Computed values

RPBE ΔSCF on r2SCAN+rVV10 geometries gives a surface Mo atom (bonded to 10 Mo, and to Mo and Cl of the adsorbate; level with the adsorbate-free surface's top heavy atom; one of 3 alike) beside the adsorbed product of the step MoCl4* → MoCl3* + Cl* (earlier: MoCl5 dissociates at its bond to Cl) on bare Mo(110) (coverage 0.89 per nm²) (remark: its lab check passed, but had no case like this; the product may have lower forms) a core-level Mo 3d5/2 binding energy (from the Fermi level, calibrated to one measured line) of 227.76 eV and a core-level Mo 3d5/2 binding-energy shift (relative to the substrate's own line) of -0.14 eV.